Calculated properties

Calculations on the second transition state in the aqueous cleavage of the B-O bond of B(OH)2-OSi(OH)3 (a cluster model of borosilicate glass) by OH⁻ (no further explicit waters, etchant at 1 mol/L, associative path; at this point: B-O breaks) with B3LYP-D4/C-PCM yield a B–O distance to the leaving group of 2.254 Å and a magnitude of the imaginary vibrational frequency of 178 cm^-1.

Calculations on the elementary step RuF2* → RuF* + F* at the Al/Ru-terminated (110) surface of RuAl with optB88-vdW//rev-vdW-DF2 (remark: the same calculation in rev-vdW-DF2 missed its lab check) yield an Ea from the adsorbed reactant of 0.62 eV.

With r²SCAN molecular dynamics, we obtain for one impact of a neutral 5 eV O atom on a-Si3N4 with F and NH (rearranged structure) (perpendicular incidence, target point 0.1 Å from the highest Si, line 0.69 Å from F lying 0.6 Å above the top and 0.10 Å from Si lying 0.8 Å below the top, substrate at 0 K) (remark: one trajectory, not a mean; a learned potential made the glass) a maximum depth d_max of O below the topmost host atom (negative above it) of 0.10 Å, a distance of closest approach between the projectile and any F atom of 1.50 Å, a distance of closest approach between the projectile and any N atom of 1.24 Å and a distance of closest approach between the projectile and any Si atom of 1.50 Å.

Calculations on Ba on Mo's site in 2H-MoTe2 (P63/mmc) with r²SCAN+rVV10 (remark: this charge state isn't settled) yield a shortest Ba–Te bond length, q = 0 of 3.09 Å, a displacement of Ba from the lattice site in charge state 0 of 0.09 Å, a shortest Ba–Te bond length, q = -2 of 3.09 Å, a displacement of Ba from the lattice site in charge state -2 of 0.04 Å, a shortest Ba–Te bond length, q = -3 of 3.08 Å and a displacement of Ba from the lattice site in charge state -3 of 0.04 Å.

With rev-vdW-DF2//r²SCAN+rVV10, we obtain for the reaction SiH3* → SiH2* + H* (decomposition of an adsorbed fragment; the group's H moves to a surface C atom that is two bonds from its site) at two neighbouring top atoms (C-SiH3 and bare C) on otherwise H-terminated C(111) diamond surface (slab area 0.88 nm² per cell) (remark: not checked against measurements) a reaction energy (E_products − E_reactants) of -0.47 eV.

Calculations on a surface Zr atom (bonded to 6 O and H; 1.8 Å below the adsorbate-free surface's top heavy atom) beside intact adsorbed SiH2(NHtBu)2 on hydroxylated monoclinic ZrO2(-111), with 4.5 bridging OH per nm² (coverage 0.75 per nm²) with r²SCAN ΔSCF on r²SCAN+rVV10 geometries (remark: its lab check passed, but had no case like this; its calibration, in a metal, may not carry over; a bond of the surface opens; less sure for a transition metal in a compound) yield a Zr 3d5/2 BE (vs. E_vac of the adsorbate-free surface, one-point calibration to experiment) of 186.15 eV.

Calculations on interstitial O in amorphous Ga-Zn oxide (Ga:Zn = 1:2) (mean over sites) with HISS + transition-state theory with r²SCAN prefactors (remark: a learned potential made the glass; not checked against measurements; it may sooner change its charge at some sites; a lower hop is often missed) yield a log10 of the lowest-barrier jump rate of the surplus oxide ion, s⁻¹, charge state -2, T = 100 °C of 0.7, a log10 of the lowest-barrier jump rate of the surplus oxide ion, s⁻¹, charge state -2, T = 250 °C of 4.2 and a log10 of the lowest-barrier jump rate of the surplus oxide ion, s⁻¹, charge state -2, T = 400 °C of 6.2.

With HSE06, we obtain for a substitutional silicon impurity at the aluminum site next to a substitutional zinc impurity at the aluminum site (Si_Al–Zn_Al) in corundum (Al2O3) (most favourable atomic arrangement for each defect charge) (remark: the supercell may bias an open shell's anisotropy; not checked against measurements) a change in charged-state formation energy at EF = VBM, q = +1, hydrostatic ΔV/V = -1.5% of 41 meV, a change in charged-state formation energy at EF = VBM, q = +1, hydrostatic ΔV/V = +1.5% of -41 meV, a formation energy at -2% (001) biaxial strain relative to the unstrained crystal, charge state +1, Fermi level at the valence band maximum of 127 meV, a formation energy at +2% (001) biaxial strain relative to the unstrained crystal, charge state +1, Fermi level at the valence band maximum of 63 meV, a change in defect formation energy at -1% strain under uniaxial stress along [100] for charge state +1, most favorable orientation, Fermi level at the VBM of 0 meV and a change in defect formation energy at +1% strain under uniaxial stress along [100] for charge state +1, most favorable orientation, Fermi level at the VBM of -14 meV.

Calculations on a substitutional fluorine impurity at the nitrogen site next to a substitutional sulfur impurity at the nitrogen site (F_N–S_N) in gallium nitride (GaN) (charge +1, atom: F with 3 Ga at 1.92 to 2.41 Å, part of the defect) with PBEsol ΔSCF on r²SCAN geometries (remark: such values missed their lab check, which had only other elements) yield a F 1s BE shift referenced to the fluorine-on-nitrogen defect with charge +2 of -1.28 eV.

Calculations on Ga/La co-substituted AlN in the layered hexagonal phase, kept flat, with cation-site fractions of 12.5% and 12.5%, respectively (fully relaxed, single Al36Ga6La6N48 SQS) with HSE06 on r²SCAN+rVV10 geometries (remark: not checked against measurements) yield a VBM position with the wurtzite VBM as zero, anion-aligned of 0.63 eV and a CBM offset from the wurtzite phase with alignment at the anions of -0.13 eV.

Calculations on the reaction Si-O + H2 → Si-H + H-O of one molecule with one Si-O bond in amorphous Zn2SiO4 network (for one 1.6 Å Si–O bond chosen for a low-energy transition state, attacked Si bonded to 4 O, leaving O bonded to 1 Si and 1 Zn with a bond angle of 109°) with transition-state theory on r²SCAN+rVV10 (remark: not checked against measurements; a learned potential made the glass; the search is unsure in glasses with a metal; reducing the cations instead may be far more favourable; the highest of 2 saddles; includes the molecule's move from another atom, where it may react more easily; rough, as the saddle's unstable mode wasn't resolved; a higher saddle may lie on the way; no tunnelling or back reaction) yield a lg k at 400 °C (rate constant k in s⁻¹, reactant molecule already beside the bond) of 3.6 and a lg k at 900 °C (rate constant k in s⁻¹, reactant molecule already beside the bond) of 7.3.

Calculations on antimony atoms randomly occupying molybdenum lattice sites in Mo (#229) (N_defects/N_sites = 3.0/100, static ions, directional average) with PBEsol + Kubo-Greenwood yield a residual electrical resistivity of 23.1 μΩ·cm and a ρ_res/c (c = defect concentration) of 7.7 μΩ cm per % of sites.

With r2SCAN, we obtain for Ti migration by the vacancy mechanism in Ta2AlC (P63/mmc) (starting from Ti on Al's site and a vacancy of Al, whose lowest pair has Ti moved to Ta's site) (remark: not checked against measurements; the host rearranges differently round the pair and the lone vacancy) a binding energy of the solute–vacancy pair (positive values mean binding) of 0.20 eV.

With r²SCAN+rVV10, we obtain for the band of the bend of OH bonded to Ru and Si (one mode per cell) at the reacting site before the step O-Ru(C5H5)* + H2O → O-Ru(OH)* + CpH (earlier: RuCp2 binds at O-H and loses Cp as CpH) on (101)-oriented alpha-cristobalite SiO2 with 4.9 Q3 Si-OH surface sites per nm² (supercell cross-section 1.6 nm²) (remark: not checked against measurements) an out-of-plane IR intensity per cell of 4.7 km/mol.

Calculations on the elementary step BH2OC(CH3)(CHC(CH3)(O))* → BHOC(CH3)(CHC(CH3)(O))* + H* over the Ni(111) slab with rev-vdW-DF2 (remark: this method missed its lab check; a lower, chelated state may have been missed) yield an Ea from the adsorbed reactant of 0.05 eV.

With HSE06-D3(BJ)//r²SCAN+rVV10 with a ωB97M-V cluster correction, we obtain for the etch step (*Ge)2GeBr2 + H2O(g) → (*Ge)GeBr2(OH) + *GeH (H2O breaking the Ge-Ge back bond; once the site has reacted with 1 Br2) on bromine-passivated Ge(100)-2×1 surface with one bromine atom on each dimer atom (supercell cross-section 1.28 nm²) (remark: not checked against measurements; includes the strain of a crowded layer; one ligand starts as a bridge to another atom; other bonds change too) a ΔE (separated reactants → product) of -0.62 eV.

Calculations on a Cl atom (bonded to Cl, and to Hf of the surface) of intact adsorbed Cl2 on fluorinated m-HfO2(001) with 7.6 bridging F/nm² (adsorbed at an areal density of 0.95/nm²) with PBEsol ΔSCF on r²SCAN+rVV10 geometries (remark: its lab check passed, but had no case like this; one of several forms of this termination; the surface is metastable, as it has a lower form; less sure, as electrons probably drifted into a level that the hole pulls down) yield a Cl 2p3/2 BE (vs. E_vac of the adsorbate-free surface, one-point calibration to experiment) of 206.77 eV.

With binary-encounter-Bethe (BEB) theory on G0W0 levels//ωB97X-D3(BJ), we obtain for gaseous VCl2 (name: vanadium dichloride) (remark: not checked against measurements) a Maxwellian electron-impact ionization rate coefficient at Te = 2 eV of 2.4e-16 m³/s, a Maxwellian electron-impact ionization rate coefficient at Te = 3 eV of 2.2e-15 m³/s, a Maxwellian electron-impact ionization rate coefficient at Te = 5 eV of 1.5e-14 m³/s and a Maxwellian electron-impact ionization rate coefficient at Te = 10 eV of 7.8e-14 m³/s.

With harmonic transition-state theory on rev-vdW-DF2, we obtain for the reaction Mo((CH3)3CN)2(N(CH3)2)2* + H* → Mo((CH3)3CN)2(N(CH3)2)* + HN(CH3)2* on Si-terminated Mo3Si(110) (remark: this method missed its lab check on barriers; a lower path, on which other bonds change too, may exist) a log10 of the forward rate constant in s⁻¹ at 200 °C, per site at unit coverages of 1.4, a log10 of the forward rate constant in s⁻¹ at 300 °C, per site at unit coverages of 3.7 and a log10 of the forward rate constant in s⁻¹ at 400 °C, per site at unit coverages of 5.3.

With HSE06-D3(BJ)//r²SCAN+rVV10, we obtain for the etch step Cl(g) → Cl (on its neighbour Si), with none of the surface's bonds parted (the first reaction of Cl• near the Si-Si back bond of (*GeCl)(*Si)2SiCl) on 2×1-reconstructed Si0.5Ge0.5(100) surface, one Cl per dimer atom (near the site: one Si atom starts bonded to Si at 2.35, Ge at 2.38, Ge at 2.40, Ge at 2.40 Å, 1.22 nm² cell) (remark: this method missed its lab check on barriers; another bond may react more easily; its electronic state is in doubt; one random arrangement of the alloy; semilocal DFT tends to lower or remove radicals' barriers; the etchant has already bound at the start; the saddle covers only part of the step; the saddle may be that of another motion) a reverse activation energy of 0.28 eV.

With rev-vdW-DF2, we obtain for Ti_Ta in ε-TaN(10-11) (N termination, site depth 0.6 Å) a height h of Ti above the top atoms of the bare surface of -0.60 Å, an off-site displacement of Ti of 0.06 Å, a nearest-neighbor Ti–N distance of 1.95 Å, a nearest-neighbor Ti–Ta distance of 2.79 Å, a QTAIM charge of Ti of 1.54 e and a maximum displacement of the host atoms of 0.06 Å.

With r²SCAN-D4//ωB97X-D3(BJ), we obtain for the gas-phase dissociative ionization e⁻ + Mo(NMe2)3 → Mo(NMe2)2 + NMe2⁺ (rearranged) + 2 e⁻ (remark: not checked against measurements) a 0 K thermochemical limit for the reaction of 8.95 eV.

Calculations on a missing oxygen atom near the interface of o-Hf0.5Zr0.5O2(100) on a-Al2O3 (o-Hf0.5Zr0.5O2, 2.8 Å from interface 2, 2×Hf + 2×Zr coordination) with HSE06 (remark: one site in one model; this method missed its lab check) yield a Fermi-contact term A_iso for Zr-91, atom of highest spin density, q = -1 of 37.7 MHz.

With HSE06-D3(BJ)//r²SCAN+rVV10, we obtain for the reaction Br* + H* → HBr(g) (recombinative desorption) at the two atoms of one dimer (Si-Br and Si-H) on otherwise H-covered 3C-SiC(001)-2×1 (1.52 nm² cell) (remark: not checked against measurements) a reaction energy with products at infinite separation of 4.16 eV.

With r2SCAN, we obtain for Au interstitial at the 90° Shockley partial dislocation in Si (#227) (Burgers vector 1/6⟨112⟩, line along ⟨110⟩, glide plane (111), core structure: glide set, with the double-period reconstruction, one defect per 15.4 Å of line) (remark: this method missed its lab check) a segregation energy to the dislocation for charge state +1, sign chosen so that positive means attraction of 1.45 eV, a segregation energy to the dislocation for charge state 0, sign chosen so that positive means attraction of 1.53 eV and a segregation energy to the dislocation for charge state -1, sign chosen so that positive means attraction of 1.69 eV.

Calculations on substitutional Si on the C site near the SiO2/4H-SiC(1-100) interface (in 4H-SiC, 5.6 Å from interface 1, site coordinated by 4 Si) with HSE06 (remark: one site in one model; this method missed its lab check) yield a Fermi-contact term A_iso for Si-29, atom of highest spin density, q = +2 of -2.2 MHz.

Calculations on Zn2SnO4 (P4122) with Ta at 1.5×10²¹ cm⁻³ on 6.25% of Zn sites (neutral impurity under periodic boundary conditions, site surrounded by 6 O, site-symmetry group 1, cell held at the undoped r2SCAN lattice, without spin-orbit coupling) with r2SCAN (remark: not checked against measurements; its carriers are neither clearly free nor bound) yield a net magnetisation per impurity atom of 0.74 μ_B, a Ta magnetic moment of 0.50 μ_B and a magnetic moment on the atoms neighboring Ta of 0.04 μ_B.

Calculations on the V_Ta–Ar complex in tantalum carbide (TaC) (#225) (Ar with 6 C and 12 Ta neighbors) with r2SCAN yield a lowest of the three local vibrational mode energies of Ar (host atoms fixed) of 39 meV, an energy quantum of the second-highest of the three localised argon vibrations with the host held fixed of 39 meV and a highest vibrational mode energy ħω of Ar (host atoms fixed) of 39 meV.

With B3LYP-D4/C-PCM, we obtain for the first intermediate in the aqueous cleavage of the Ge-O bond of Ge(GeH3)3-OH (a cluster model of germanium) by HF2⁻ (3 further explicit waters, etchant at 1 mol/L, associative path; at this point: adduct) a Ge–O distance to the leaving group of 1.970 Å and a Ge–F distance to the incoming group of 2.372 Å.

With r²SCAN+rVV10, we obtain for the reaction Si-O + HCl → Si-Cl + H-O of one molecule with one Si-O bond in amorphous SiO_x network with stoichiometry x = 1.75 (represented by Si40O70) (at one 1.62 Å bond picked as typical, with the attacked Si bonded to 3 O and 1 Si, and the leaving O to 2 Si at an angle of 156° to the bond, before the molecule comes) (remark: the glass is a bond-switching model) an attacked-Si Bader charge of 2.52 e and a Bader charge on the leaving O atom of -1.63 e.

With LAK on r²SCAN geometries, we obtain for GaAs (F-43m) at a substitutional Sc doping level of 6.9×10²⁰ cm⁻³ (Ga-site dopant fraction x = 3.12%) (non-SOC calculation, ordered array of neutral impurities, host at its undoped r2SCAN lattice constants) (remark: the same calculation in HSE06 missed its lab check) a computed doping-induced band gap change between the host-like band edges of 0.104 eV.

With r²SCAN+rVV10 on rescaled r²SCAN geometries, we obtain for the V_C–P complex in tungsten carbide (WC) (#187) (remark: not checked against measurements; the small cell strains the interstitial, raising its energy) a base-10 logarithm of the number of vacancies per host atom needed to bind half of the phosphorus atoms at 100 °C of -101.4, a base-10 logarithm of the number of vacancies per host atom needed to bind half of the phosphorus atoms at 400 °C of -56.0 and a base-10 logarithm of the number of vacancies per host atom needed to bind half of the phosphorus atoms at 800 °C of -34.9.